Q: What does MACE-MPA-0 (machine-learned potential) give for Ga3NSb2 (space group F222) (remark: doubtful: it relaxed to a cell whose proportions differ from the given one's by over 8%)?
A: The volume is 22 Å³ per atom.